At the LAK level, Sn2Ge5Si in P3m1, trigonal shows a cell volume per atom of 26.9 A^3/atom. At the PET-MAD-S 1.6 (machine-learned potential) level, SiIn in P6_3mc, hexagonal shows a cell volume per atom of 26.8 A^3/atom. According to PBE+D3(BJ), Sn3SiO8 in Cmmm, orthorhombic (+2% isotropic strain within the (100) plane) has a cell volume per atom of 11.7 A^3/atom. At the MACE-MPA-0 (machine-learned potential) level, RuNiAl2 in Pmn2_1, orthorhombic (remark: doubtful: it relaxed to a cell whose proportions differ from the given one's by over 8%) shows a cell volume per atom of 14.2 A^3/atom. At the PBEsol level, Na2GaAlO4 in C2/m, monoclinic shows a cell volume per atom of 9.9 A^3/atom. At the SevenNet-l3i5 (machine-learned potential) level, CaOsO3 in I4/mcm, tetragonal shows a cell volume per atom of 11.9 A^3/atom. According to PBE+D3(BJ), CdCl2-type CdBr2 in R-3m, rhombohedral has a cell volume per atom of 29.0 A^3/atom. According to PBE, Ga2AlAsSb2 in Imm2, orthorhombic (-3% isotropic strain within the (001) plane) has a cell volume per atom of 26.9 A^3/atom.